DFT results

formula & symmetry & system & theory & remark & result \\
\hline
Cu$_{3}$In & I4/mmm & Au substitutional on Cu (site 2 of 2), 1 in 24 & r2SCAN meta-GGA & - & density of states within about 0.4 eV of the Fermi level 0.267 states/eV per atom \\
B$_{2}$Rh$_{5}$Sc$_{2}$V & P4/mbm & - & HSEsol & - & density of states within about 0.4 eV of the Fermi level 0.183 states/eV per atom; spin polarisation near the Fermi level 18.74 %; largest spin moment on one atom 1.670 μB \\
AlB$_{5}$Ga$_{2}$N$_{8}$ & R3m & - & r2SCAN meta-GGA & - & energy of formation -0.8 eV/atom \\
Al$_{4}$CaIr$_{2}$Rh & R$\bar{3}$m & - & GGA-PBEsol & - & density of states within about 0.2 eV of the Fermi level 0.234 states/eV per atom; shear modulus (Hill average) 66.51 GPa; Young's modulus (Hill average) 163.3 GPa; elastic constant C11 281.4 GPa; elastic constant C12 100.4 GPa; elastic constant C13 48.77 GPa \\
ordered MgZr$_{0.5}$Ti$_{0.5}$N$_{2}$ & P2/m & neutral Zr vacancy, 48-atom cell & GGA-PBEsol & doubtful: the moment doesn't fit the electron count, so bands are partly filled on this k-mesh & net spin moment of the cell 0.625 μB; largest spin moment on one atom 0.080 μB \\
Al1 Ga1 In4 Sb6 & C2, No. 5 & - & MACE-MPA-0 (machine-learned potential) & - & energy of formation 0.0 eV/atom \\
Na5NpO6 & C2/m & F substituting for O (site 1 of 2), 1 in 18 & SevenNet-0 (machine-learned potential) & - & substitution energy -2.2 eV \\
GaInZn & P$\bar{1}$ & - & HSE06 hybrid DFT & - & volume 20 Å³/atom \\
Hf$_{5}$Pd$_{3}$ & P4/mmm & - & GGA-PBEsol & - & density of states within about 0.4 eV of the Fermi level 0.782 states/eV per atom \\
GaO$_{3}$Y & C2/c & neutral O vacancy (site 1 of 3), 40-atom cell & evGW0@r2SCAN & - & computed widest gap near the Fermi level 4.754 eV; computed gap between filled and empty levels 4.754 eV \\
CuFeSe$_{2}$ & P$\bar{4}$2m & - & GGA-PBEsol & - & density of states within about 0.4 eV of the Fermi level 0.413 states/eV per atom; largest spin moment on one atom 2.859 μB \\
Mg2Zn4GeO8 & I4/mmm & - & rigid-ion Morse (force field) & - & transverse speed of sound in a polycrystal 3.975 km/s; elastic Debye temperature 613.4 K \\
Hg5Se2Te3 & I-4m2 & (100) surface, 6.8 Å film & r2SCAN meta-GGA & - & computed smallest direct gap 0.701 eV \\
CoLa$_{6}$Te$_{2}$ & P31m & Ba substitutional on La (13-fold site), 1 in 18 & MS-B86bl & - & density of states within about 0.4 eV of the Fermi level 1.056 states/eV per atom \\
Co$_{3}$Fe$_{2}$PdPt & Cm & - & EAM (force field) & - & bulk modulus 177 GPa \\
BPd$_{3}$ & Pnma & Ag substitutional on Pd (14-fold site), 4.17% Ag & MS1 & - & density of states within about 0.4 eV of the Fermi level 0.375 states/eV per atom \\